Within DFT-r2SCAN, a Cd_B center in calcite-type gallium borate (sublattice concentration 1/8) is found to have a substitution energy E_sub of 8.60 eV.
Ag substituting for Zn (site 1 of 4) in MgBeZn4Se6 (space group P3m1) (1 in 12) was studied in PET-OMat-S (machine-learned potential), where its substitution energy E_sub equals 1.67 eV.
A Rb_Ba center in Ba2SrSi6 (space group P-1, no. 2) (sublattice concentration 1/8) was studied in DFT-PBE (remark: doubtful: it includes the strain energy of another functional's geometry), where its substitution energy E_sub equals 1.56 eV.
Within RPBE, a N_O center in ruthenium(IV) oxide (space group P4_2/mnm, no. 136) (sublattice concentration 1/16) (remark: doubtful: it includes the strain energy of another functional's geometry) is found to have a substitution energy E_sub of 2.31 eV.
Within DFT-PBE, a S_N center (site 4 of 6) in In5AlN6 (space group P3m1, no. 156) (sublattice concentration 1/24) (remark: doubtful) is found to have a substitution energy E_sub of 0.04 eV.
Within DFT-r2SCAN, an In_Al center (next to 8 Al, 1 Nb and 3 Ti) in TiNbAl6 (space group C2/m, no. 12) (sublattice concentration 1/18) is found to have a substitution energy E_sub of 0.77 eV.
Within SevenNet-l3i5 (machine-learned potential), a S_C center in Hf5C2N3 (space group C2/m, no. 12) (sublattice concentration 1/6) is found to have a substitution energy E_sub of -0.22 eV.
Within MACE-MPA-0+D3(BJ) (machine-learned potential), a Fe_Ga center (site 2 of 3) in ordered In0.4Ga0.6P0.2As0.8 (space group Cm, no. 8) (sublattice concentration 1/9) is found to have a substitution energy E_sub of 1.38 eV.
A P_O center (next to 1 Mg and 3 Mo) in majindeite (Mg2Mo3O8) (sublattice concentration 1/16) was studied in DFT-PBEsol (remark: doubtful: the cell's symmetry or starting geometry may have kept it from a lower structure), where its substitution energy E_sub equals 4.92 eV.
Br substituting for Te (site 2 of 4) in Sb2SeTe2 (space group P1) (1 in 12) was studied in DFT (LDA) (remark: doubtful: it includes the strain energy of another functional's geometry), where its substitution energy E_sub equals -0.61 eV.
A Bi_Sn center in HfSnS4 (space group P-3m1, no. 164) (sublattice concentration 1/4) was studied in PBE+D3(BJ), where its substitution energy E_sub equals 1.34 eV.
Within DFT-PBE, a Pt_Ru center in NbRuAl2 (space group I-4m2, no. 119) (sublattice concentration 1/8) (remark: doubtful: it includes the strain energy of another functional's geometry) is found to have a substitution energy E_sub of -0.52 eV.
Within optB88-vdW, a N_C center (next to 3 Nb and 1 Si) in NbSiC2 (space group R3m, no. 160) (sublattice concentration 1/14) (remark: doubtful: it includes the strain energy of another functional's geometry) is found to have a substitution energy E_sub of -2.27 eV.
A F_O center in alpha-quartz silica (space group P3_221, no. 154) (sublattice concentration 1/18) was studied in DFT-r2SCAN, where its substitution energy E_sub equals 2.74 eV.
Within DFT-PBEsol, a P_Si center (site 1 of 3) in ordered Ge0.25Si0.75 (space group P-6m2, no. 187) (sublattice concentration 1/24) is found to have a substitution energy E_sub of 0.12 eV.
Within SevenNet-l3i5 (machine-learned potential), an Ag_Pt center in HfPtSi (space group Pnma, no. 62) (sublattice concentration 1/8) is found to have a substitution energy E_sub of 2.29 eV.
Within PET-OMat-S (machine-learned potential), a Cd_Ga center (site 2 of 2) in ScGa2AlO6 (space group R3, no. 146) (sublattice concentration 1/8) is found to have a substitution energy E_sub of 3.42 eV.
Within DFT-PBE, Ru substituting for Ni (site 1 of 2) in CoNi3Si8 (space group Cmmm) (1 in 6) (remark: doubtful: it includes the strain energy of another functional's geometry) is found to have a substitution energy E_sub of 0.20 eV.
Hf substituting for Zr in ZrTi3N4 (space group Pm-3m) (1 in 4) was studied in PET-OMAD-S (machine-learned potential), where its substitution energy E_sub equals -0.25 eV.
Within DFT (LDA), Al substituting for Zn (site 1 of 2) in MgZnO2 (space group Ama2) (1 in 8) (remark: doubtful: it includes the strain energy of another functional's geometry) is found to have a substitution energy E_sub of -2.75 eV.
Within PET-MAD-S 1.6 (machine-learned potential), As substituting for S (site 1 of 3) in Mo4S3Te5 (space group Pm) (1 in 6) (remark: doubtful: it includes the strain energy of another functional's geometry) is found to have a substitution energy E_sub of 1.16 eV.
Sn substituting for Al (site 2 of 4) in Al8As7Sb (space group C2) (1 in 16) was studied in r2SCAN+rVV10, where its substitution energy E_sub equals 1.91 eV.
Within DFT (LDA), a Ga_Si center in Co3NiSi8 (space group Pm-3m, no. 221) (sublattice concentration 1/16) (remark: doubtful: it includes the strain energy of another functional's geometry) is found to have a substitution energy E_sub of 0.60 eV.
Mg substituting for Al (site 1 of 7) in Al7P2As5 (space group R3m) (1 in 21) was studied in DFT-PBE, where its substitution energy E_sub equals 0.84 eV.